* tetragonal Sn₂PbBaO₆ (I4mm): PBEsol theoretical minimum direct energy gap 0.949 eV
* berlinite AlPO4 (P3121), +2.4% shear strain between [1-100] and [11-20]: optB88-vdW theoretical minimum direct energy gap 5.680 eV
* trigonal MgBrI (P3m1), +1.6% uniaxial strain along [11-20], other dimensions held: HSE06@PBE theoretical minimum direct energy gap 4.154 eV
* tetragonal InCuCs₂Br₆ (I4/mmm), -0.75% biaxial strain in the (110) plane: PBE theoretical minimum direct energy gap 0.944 eV